crystal  system  theory  remark  s-orbital spin population in the atom's PAW sphere [electrons]  p component of the local spin magnetization in the PAW sphere [electrons]
InGaZnO4 (amorphous, quench rate = 3 K/ps)  O atom (neighbours Ga at 1.87 Å (which has 4 O), Zn at 1.97 Å (4 O), In at 2.07 Å (4 O); 3.95 Å from the defect) at an O vacancy holding two H (charge +1; as H2; the missing O was bonded to 1 In, 1 Ga and 1 Zn; nearest metals In at 2.1 Å, Zn at 2.4 Å, Zn at 2.9 Å, Ga at 3.0 Å and Ga at 3.2 Å)  r2SCAN  a learned potential made the glass; it may ionize in a larger cell; this form is never the stable one in HSE06  0.006  0.058